Computed values

hexagonal WSi2 (#180), +1.6% uniaxial deformation along [11-20], cell otherwise fixed by DFT-PBEsol -> energy difference ΔE with respect to the unstrained lattice 4.604 meV atom⁻¹, σ (uniaxial, tension positive) 6.777 GPa
intermetallic Pd3Cu (#47) by DFT-PBEsol -> mean density of states in a window of roughly ±0.2 eV centred on EF 1.511 states/eV per atom, mean Fermi speed 2.304 10⁵ m/s, G_VRH 52.78 GPa, isotropic Young's modulus in the Voigt–Reuss–Hill (VRH) scheme 145.2 GPa, ħω_p (directional average) 5.218 eV, ρ0λ averaged over transport directions 6.571 10⁻¹⁶ Ω m²
paramontroseite VO2 (#62), (010)-plane biaxial strain: +2.4% by DFT-r2SCAN -> maximum distance from O to its first-shell neighbors 2.104 angstrom, out-of-plane strain ε⊥ for the (010) orientation -0.418 %
Mg3Hf3Cu3ZnIn2 (#44) by BEEF-vdW -> E_form -0.05 eV per atom